Simulation summary

A neutral N-on-Sc antisite (next to 3 C) in CGa<sub>2</sub>NSc<sub>4</sub> (P-3m1) (32-atom host supercell, chemical potentials taken from the elemental phases) was studied in SevenNet-l3i5 (machine-learned potential), where its ΔE<sub>f</sub> equals 4.85 eV. RuSeTe (P2<sub>1</sub>3) was studied in r²SCAN, where its unit-cell edge length a equals 6.214 angstrom. Cd substituting for Ga (site 2 of 2) in beta-Ga2Se3 (Cc) (1 in 20) was studied in PBEsol+D3 (remark: doubtful: the moment doesn't fit the electron count, so bands are partly filled on this k-mesh), where its M<sub>tot</sub> per cell equals 0.750 Bohr magnetons and its highest spin magnetic moment among all atomic sites equals 0.283 Bohr magnetons. Within r²SCAN, a neutral Sn vacancy in BaAu2SnSb (I-4m2) (25-atom cell, from the pure elements) is found to have a ΔE<sub>f</sub> of 0.29 eV. Within r2SCAN+rVV10, a Mo-on-Ta substitution in NbO<sub>8</sub>TaY<sub>2</sub> (Cm) (1/4 substitution) is found to have a M<sub>tot</sub> per cell of 1 Bohr magnetons and a highest spin magnetic moment among all atomic sites of 0.504 Bohr magnetons. CuPt<sub>2</sub>Y(100) surface (I4/mmm) (t<sub>film</sub> = 10.2 Å) was studied in HSE, where its calculated band gap equals 0.00 eV. Within GGA-PBEsol, a neutral Si vacancy in LaMnSiN (P4/nmm) (32-atom cell, from the pure elements) is found to have a ΔE<sub>f</sub> of 4.02 eV. Al<sub>3</sub>Au<sub>2</sub>Hf<sub>3</sub>Ir (P31m) was studied in LDA, where its average DOS within approximately ±0.4 eV of the Fermi level equals 0.545 states/eV per atom. Ag<sub>2</sub>As<sub>6</sub>Si<sub>3</sub>Sn (P1) was studied in PET-MAD-S 1.6 (machine-learned potential), where its polycrystalline transverse sound velocity equals 2.214 km/s and its θ<sub>D</sub>^el equals 256.9 K. The (100) surface of Cr3Rh4 (C2/m) (8.2 Å film) was studied in GGA-PBEsol (remark: doubtful), where its magnetic moment equals 0.12 Bohr magnetons per atom. Within GGA-PBEsol, an As-on-S substitution in HgS<sub>2</sub>Tl<sub>4</sub> (P-1) (1/10 substitution) is found to have an energy of substitution of 1.49 eV. Within LDA, CoHfMoTi(110) surface (F-43m) (t<sub>film</sub> = 4.4 Å) is found to have a calculated band gap of 0.00 eV. A Zr-on-Y substitution (7-fold site) in Ir<sub>2</sub>PdY<sub>4</sub> (R-3m) (1/16 substitution) was studied in GGA-PBEsol, where its energy of substitution equals 0.26 eV. AtCoO<sub>6</sub>Pb(11-20) surface (P312) (t<sub>film</sub> = 7.8 Å) was studied in HSE, where its magnetic moment equals 0.15 Bohr magnetons per atom. Within LDA, Ag<sub>2</sub>Cu<sub>7</sub> (Immm) (remark: doubtful: it includes the strain energy of another functional's geometry) is found to have an E<sub>f</sub> of 0.06 eV per atom. In experiments on bulk InP (cubic (-43m), F-43m), the band gap is 1.35 eV. The (110) surface of zinc-blende InP (F-43m) (18.7 Å film) was studied in GGA-PBEsol, where its calculated band gap equals 0.92 eV. AsAuSn (C2) was studied in optB88-vdW, where its Hill-averaged shear modulus G<sub>H</sub> equals 23.29 GPa, its E<sub>Hill</sub> equals 60.02 GPa, its Poisson's ratio (Voigt–Reuss–Hill average) equals 0.288, its v<sub>L</sub> (polycrystal) equals 3.088 km/s, its polycrystalline transverse sound velocity equals 1.684 km/s and its θ<sub>D</sub>^el equals 188.0 K. CdS<sub>2</sub>Te<sub>3</sub>Zn<sub>4</sub>(010) surface (Cm) (t<sub>film</sub> = 4.2 Å) was studied in WC (remark: doubtful: it includes the strain energy of another functional's geometry), where its γ<sub>surf</sub> equals 0.33 J/m^2. A Bi-on-Se substitution in Al<sub>2</sub>Se<sub>2</sub>Te (I4<sub>1</sub>md) (1/16 substitution) was studied in HSE, where its calculated largest E<sub>g</sub> near the Fermi energy equals 1.859 eV, its calculated energy gap between occupied and unoccupied states equals 0.739 eV, its M<sub>tot</sub> per cell equals 1 Bohr magnetons and its highest spin magnetic moment among all atomic sites equals 0.234 Bohr magnetons. Within GGA-PBEsol, a neutral Y-site vacancy in AlLuO<sub>6</sub>Y<sub>2</sub> (R-3) (30-atom host supercell, chemical potentials taken from the elemental phases) (remark: doubtful) is found to have a ΔE<sub>f</sub> of 11.98 eV. A two-dimensional (2D) nanosheet of Mo<sub>4</sub>NbSSe<sub>9</sub> (Cm) (2 layers thick) was studied in rVV10, where its cleavage energy E<sub>cl</sub> equals 0.51 J/m^2. Ir<sub>2</sub>NiRu<sub>3</sub>(11-20) surface (P3m1) (t<sub>film</sub> = 6.7 Å) was studied in GGA-PBEsol, where its work function equals 4.73 eV. Within r²SCAN, C<sub>2</sub>NTi<sub>8</sub>(001) surface (C2/m) (t<sub>film</sub> = 4.5 Å) is found to have a calculated band gap of 0.00 eV. Within MACE-MPA-0+D3(BJ) (machine-learned potential), HgK<sub>2</sub>Te<sub>2</sub>(010) surface (C2/m) (t<sub>film</sub> = 3.5 Å) is found to have a γ<sub>surf</sub> of 0.25 J/m^2.